First-principles data

[transition-state theory on optB88-vdW//r2SCAN+rVV10] clean W(110) surface, reaction MoO2Cl2 → MoO2Cl* + Cl* at a full inhibitor layer of butanethiol (bound by BuSH → C4H9* + S* + ½ H2; 2.7 per nm²), less one molecule per cell,, 1.48 nm² slab cell, gas phase at 10 Pa (remark: not checked against measurements; an upper limit; with estimated vibrations): log10 of the reaction probability per collision (400 °C) = 0.0
[transition-state theory on r2SCAN+rVV10] bare TiN(100) surface, reaction [C5H7O2]* + Mo(C6H6)2 → [C5H7O2]Mo(C6H6)* + C6H6 at a full inhibitor layer of acetylacetone (enol) (bound by Hacac → C5H7O2* + ½ H2; 3.4 per nm²), 1.78 nm² slab cell, gas phase at 10 Pa (remark: not checked against measurements; a higher saddle may lie on the way; a spectator ligand has slipped on or left its metal; a structure isn't fully relaxed; an unconfirmed saddle; with estimated vibrations): log10 of the reaction probability per collision (250 °C) = -37.0
[transition-state theory on r2SCAN+rVV10] Cu2O(100) with 5.6 bridging OH per nm² (a model of copper's native oxide), reaction O-H* + MoCl5 → O-MoCl4* + HCl at a full inhibitor layer of butylphosphonic acid (bound by BuPO3H2 + OH* → PC4H10O3* + H2O; 5.6 per nm²), less one molecule per cell,, 1.43 nm² cell, gas at 10 Pa (remark: not checked against measurements; a higher saddle may lie on the way; a surface atom is drawn up, over an unknown barrier; an unconfirmed saddle; the reference layer relaxed to a lower form; with estimated vibrations): log10 of the reaction probability per collision (400 °C) = -8.2
[transition-state theory with Eckart tunneling on ωB97M-V//ωB97X-D3(BJ)] gas-phase ligand-exchange reaction MoBr4 + Si2H6 → MoHBr3 + SiH3SiH2Br (remark: not checked against measurements): log10 of the reaction probability per collision (100 °C, high-pressure limit) = -17.7, log10 of the reaction probability per collision (200 °C, high-pressure limit) = -14.9, log10 of the reaction probability per collision (300 °C, high-pressure limit) = -13.1, log10 of the reaction probability per collision (400 °C, high-pressure limit) = -11.8
[transition-state theory with Eckart tunneling on ωB97M-V//ωB97X-D3(BJ)] the gas-phase abstraction WH2Cp2 + H → WHCp2 + H2 (remark: not checked against measurements; in ωB97M-V at 300 °C it's limited by collisions, so only an upper bound; overstated, as the saddle lies below the reactants; strong spin-orbit coupling is left out): log10 of the reaction probability per collision (100 °C, high-pressure limit) = 0.0, log10 of the reaction probability per collision (200 °C, high-pressure limit) = 0.0, log10 of the reaction probability per collision (300 °C, high-pressure limit) = 0.0, log10 of the reaction probability per collision (400 °C, high-pressure limit) = 0.0
[transition-state theory on ωB97M-V//r2SCAN+rVV10] a-Si3N4 with 4.3 NH2/nm² and 4.3 NH/nm², reaction N-H* + HfI4 → N-HfI3* + HI, 1.16 nm² slab cell, gas phase at 10 Pa (remark: r2SCAN+rVV10 missed its lab check on sticking probabilities; its edge-sharing tetrahedra may be unusually reactive; one patch of a glass that a learned potential made; the slab has a lower form): log10 of the reaction probability per collision (250 °C) = 0.0
[transition-state theory with Eckart tunneling on ωB97M-V//ωB97X-D3(BJ)] gas-phase ligand exchange NbH3Cp2 + Al(CH3)3 → NbH2(CH3)Cp2 + AlH(CH3)2 (remark: not checked against measurements): log10 of the reaction probability per collision (100 °C, high-pressure limit) = -22.2, log10 of the reaction probability per collision (200 °C, high-pressure limit) = -18.8, log10 of the reaction probability per collision (300 °C, high-pressure limit) = -16.6, log10 of the reaction probability per collision (400 °C, high-pressure limit) = -15.0
[transition-state theory on rev-vdW-DF2//r2SCAN+rVV10] clean Ru(0001) surface, reaction Hf(NO3)4 → HfN4O12* (with its ring open) at a full inhibitor layer of butanethiol (bound by BuSH → C4H9S* + ½ H2; 5.7 per nm²), 1.57 nm² slab cell, gas phase at 10 Pa (remark: not checked against measurements; an unconfirmed saddle; the inhibitors move aside, over an unknown barrier; with estimated vibrations): log10 of the reaction probability per collision (250 °C) = -28.0
[transition-state theory with Eckart tunneling on ωB97M-V//ωB97X-D3(BJ)] oxidative addition reaction IrCl(CO)3 + NH3 → IrH(NH2)Cl(CO)3 in the gas phase (remark: this method missed its lab check on rates; may be far slower at low pressure): log10 of the reaction probability per collision (100 °C, high-pressure limit) = -27.3, log10 of the reaction probability per collision (200 °C, high-pressure limit) = -22.6, log10 of the reaction probability per collision (300 °C, high-pressure limit) = -19.4, log10 of the reaction probability per collision (400 °C, high-pressure limit) = -17.1
[transition-state theory on rev-vdW-DF2//r2SCAN+rVV10] bare Mo(110), reaction [C4H10N]* + MoCl5 → Cl* + [C4H10N]MoCl4* at a full inhibitor layer of butylamine (bound by BuNH2 → C4H10N* + ½ H2; 5.9 per nm²), less one molecule per cell,, 1.54 nm² cell, gas at 10 Pa (remark: not checked against measurements; from a constrained structure, not a true saddle; the top may be a constrained point on the way into the layer; with estimated vibrations): log10 of the reaction probability per collision (400 °C) = 0.0
[transition-state theory with Eckart tunneling on ωB97M-V//ωB97X-D3(BJ)] the gas-phase ligand exchange MoOCl3 + SiH2I2 → MoOCl2I + SiH2ClI (remark: not checked against measurements): log10 of the reaction probability per collision (100 °C, high-pressure limit) = -10.5, log10 of the reaction probability per collision (200 °C, high-pressure limit) = -9.7, log10 of the reaction probability per collision (300 °C, high-pressure limit) = -9.2, log10 of the reaction probability per collision (400 °C, high-pressure limit) = -8.8
[transition-state theory with Eckart tunneling on ωB97M-V//ωB97X-D3(BJ)] vapor-phase abstraction reaction of VOCl3 with hydrogen atoms producing VOCl2 and HCl (remark: not checked against measurements; a lower saddle may exist): log10 of the reaction probability per collision (100 °C, high-pressure limit) = -4.0, log10 of the reaction probability per collision (200 °C, high-pressure limit) = -3.5, log10 of the reaction probability per collision (300 °C, high-pressure limit) = -3.1, log10 of the reaction probability per collision (400 °C, high-pressure limit) = -2.8
[transition-state theory on HSE06-D3(BJ)//r2SCAN+rVV10] amorphous WO3 with an OH density of 4.1 nm⁻², as a model of native W oxide, reaction O-H* + Hf(OtBu)4 → O-Hf(OtBu)3* + tBuOH (Hf(OtBu)4 = tetrakis(tert-butoxo)hafnium), 1.46 nm² slab cell, gas phase at 10 Pa (remark: r2SCAN+rVV10 missed its lab check on sticking probabilities; an upper limit; no saddle was found; one patch of a glass that a learned potential made): log10 of the reaction probability per collision (250 °C) = 0.0
[transition-state theory with Eckart tunneling on ωB97M-V//ωB97X-D3(BJ)] gas-phase ligand exchange RhCp(CO)2 + AlH3 → RhH(CO)2 + AlH2Cp (remark: not checked against measurements; in ωB97M-V at 300 °C it's limited by the products' separation, so only an upper bound; part of the path wasn't followed, so the barrier may be higher; overstated, as the saddle lies below the reactants): log10 of the reaction probability per collision (100 °C, high-pressure limit) = -10.2, log10 of the reaction probability per collision (200 °C, high-pressure limit) = -7.6, log10 of the reaction probability per collision (300 °C, high-pressure limit) = -5.9, log10 of the reaction probability per collision (400 °C, high-pressure limit) = -5.1
[transition-state theory with Eckart tunneling on ωB97M-V//ωB97X-D3(BJ)] gas-phase ligand-exchange reaction SiH2I2 + AlCl3 → SiHClI2 + AlHCl2 (remark: not checked against measurements): log10 of the reaction probability per collision (100 °C, high-pressure limit) = -15.1, log10 of the reaction probability per collision (200 °C, high-pressure limit) = -13.2, log10 of the reaction probability per collision (300 °C, high-pressure limit) = -12.0, log10 of the reaction probability per collision (400 °C, high-pressure limit) = -11.1
[transition-state theory on optB88-vdW//r2SCAN+rVV10] amorphous Ta2O5 film surface with an areal OH density of 4.7/nm², reaction O-H* + MoO2Br2 → O-MoO2Br* + HBr, 1.27 nm² slab cell, gas phase at 10 Pa (remark: r2SCAN+rVV10 missed its lab check on sticking probabilities; a lower path may exist; one patch of a glass that a learned potential made; the slab has a lower form; with estimated vibrations): log10 of the reaction probability per collision (250 °C) = 0.0
[transition-state theory with Eckart tunneling on ωB97M-V//ωB97X-D3(BJ)] gas-phase reaction Si(OCH3)3(CH2CH2CH3) + SiF(OH)(OSiH3)2 → Si(OCH3)2(CH2CH2CH3)(OSiF(OSiH3)2) + CH3OH, second reactant: a molecular model of a silanol beside a fluoride; surface modeled: silica (remark: not checked against measurements): log10 of the reaction probability per collision (100 °C, high-pressure limit) = -17.0, log10 of the reaction probability per collision (200 °C, high-pressure limit) = -15.4, log10 of the reaction probability per collision (300 °C, high-pressure limit) = -14.3, log10 of the reaction probability per collision (400 °C, high-pressure limit) = -13.4
[transition-state theory on r2SCAN+rVV10] amorphous TiO2 film surface with an areal OH density of 4.1/nm², reaction O-H* + Hf(OiPr)4 → O-Hf(OiPr)3* + iPrOH (Hf(OiPr)4 = tetraisopropoxohafnium), 1.46 nm² slab cell, gas phase at 10 Pa (remark: this method missed its lab check on sticking probabilities; no saddle was found; one patch of a glass that a learned potential made; the path is probably at a poor site): log10 of the reaction probability per collision (250 °C) = 0.0
[transition-state theory with Eckart tunneling on ωB97M-V//ωB97X-D3(BJ)] the gas-phase silylation TaCl5 + SiHCl3 → Ta(SiCl3)Cl4 + HCl (remark: not checked against measurements): log10 of the reaction probability per collision (100 °C, high-pressure limit) = -27.2, log10 of the reaction probability per collision (200 °C, high-pressure limit) = -22.7, log10 of the reaction probability per collision (300 °C, high-pressure limit) = -19.7, log10 of the reaction probability per collision (400 °C, high-pressure limit) = -17.6
[transition-state theory on HSE06-D3(BJ)//r2SCAN+rVV10] amorphous Al2O3 film surface with an areal OH density of 7.2/nm², reaction O-H* + Hf(NMe2)4 → O-Hf(NMe2)3* + HNMe2 (Hf(NMe2)4 = tetrakis(dimethylamido)hafnium) at a full inhibitor layer of bis(dimethylamino)dimethylsilane (bound by SiMe2(NMe2)2 + H* → SiC4H12N* + C2H7N; 1.8 per nm²), less one molecule per cell,, 1.11 nm² slab cell, gas phase at 10 Pa (remark: not checked against measurements; one patch of a glass that a learned potential made; the slab has a lower form; with estimated vibrations): log10 of the reaction probability per collision (250 °C) = 0.0
[transition-state theory with Eckart tunneling on ωB97M-V//ωB97X-D3(BJ)] homogeneous gas reaction RuOF4 + H2O → Ru(OH)2F4 (addition route) (remark: not checked against measurements; spin-contaminated; needs a change of spin, so may be far slower; may be far slower at low pressure): log10 of the reaction probability per collision (100 °C, triplet path, high-pressure limit) = -18.8, log10 of the reaction probability per collision (200 °C, triplet path, high-pressure limit) = -15.6, log10 of the reaction probability per collision (300 °C, triplet path, high-pressure limit) = -13.4, log10 of the reaction probability per collision (400 °C, triplet path, high-pressure limit) = -11.8
[transition-state theory with Eckart tunneling on ωB97M-V//ωB97X-D3(BJ)] the gas-phase oxidative addition Rh(acac)(CO) + CH4 → RhH(acac)(CH3)(CO), acac: acetylacetonate (remark: this method missed its lab check on rates; overstated, as the saddle lies below the reactants; may be far slower at low pressure): log10 of the reaction probability per collision (100 °C, high-pressure limit) = -1.9, log10 of the reaction probability per collision (200 °C, high-pressure limit) = -2.3, log10 of the reaction probability per collision (300 °C, high-pressure limit) = -2.6, log10 of the reaction probability per collision (400 °C, high-pressure limit) = -2.7
[transition-state theory on optB88-vdW//r2SCAN+rVV10] bare Si(100), with buckled dimers (p(2×2)), reaction PCl3 → PCl2* + Cl*, 1.18 nm² cell, gas at 10 Pa (remark: r2SCAN+rVV10 missed its lab check on sticking probabilities; an upper limit; no saddle was found): log10 of the reaction probability per collision (250 °C) = 0.0
[transition-state theory with Eckart tunneling on ωB97M-V//ωB97X-D3(BJ)] gas-phase reaction HF + cyclo[OSiH2OSiH2] → HOSiH2OSiH2F, second reactant: a molecular model of a siloxane ring of two Si; surface modeled: silica (remark: not checked against measurements): log10 of the reaction probability per collision (100 °C, high-pressure limit) = -7.1, log10 of the reaction probability per collision (200 °C, high-pressure limit) = -6.3, log10 of the reaction probability per collision (300 °C, high-pressure limit) = -5.8, log10 of the reaction probability per collision (400 °C, high-pressure limit) = -5.5